Compound & Symmetry & Functional & εs \\
\hline
Sb3O3(BO3) & P63/m, hexagonal & r²SCAN & 10.8 \\
Ra2PdZrO6 & R3m, rhombohedral & r²SCAN & 21.9 \\
Cs3Ge3SbCl12 & R3m, rhombohedral & r2SCAN+rVV10 & 10.7 \\
KBBF (KBe2(BO3)F2) & R-3c, rhombohedral & r2SCAN+rVV10 & 5.0 \\
PdPtSn2Se2 & P21, monoclinic & r2SCAN+rVV10 & 31.5 \\
BaPb2P2 & P-3m1, trigonal & r2SCAN+rVV10 & 16.8 \\
KTiIO6 & P312 & r2SCAN+rVV10 & 9.7 \\
Ca2TiGeO6 & P21/m & r²SCAN & 40.1 \\
sodium trifluoroberyllate (NaBeF3) & R-3c, rhombohedral & r2SCAN+rVV10 & 5.2 \\
lithium trifluoroberyllate (LiBeF3) & R-3, rhombohedral & r2SCAN+rVV10 & 2.5 \\
TlAuTe & P213, cubic & r²SCAN & 30.9 \\
K2TaSbO6 & Fm-3m, cubic & r²SCAN & 19.0 \\
KMg4(BO3)3 & P2/c, monoclinic & r²SCAN & 5.4 \\
LiYMgAs2 & P3m1, trigonal & HSE06 & 17.8 \\
NaSbP2S6 & P21 & r²SCAN & 14.2 \\
LuGeF7 & P212121, orthorhombic & r²SCAN & 6.7 \\
Sn3(PO4)F3 & R3, rhombohedral & r²SCAN & 15.9 \\
MgBe2Br6 & C2/m, monoclinic & r2SCAN+rVV10 & 6.0 \\
TlAgI2 & I4/mcm, tetragonal & r2SCAN+rVV10 & 17.0 \\
potassium tetrafluoroaluminate (KAlF4) & Amm2, orthorhombic & r²SCAN & 5.2 \\
NaAlTe2 & I4/mcm, tetragonal & r2SCAN+rVV10 & 14.3 \\
NaHfF5 & Pnma, orthorhombic & r²SCAN & 6.2 \\
silver(I) thiocyanate (AgSCN) & C2/m, monoclinic & r2SCAN+D4 & 7.0 \\
Rb3Ta3O6(BO3)2 & P-62m, hexagonal & r²SCAN & 60.6 \\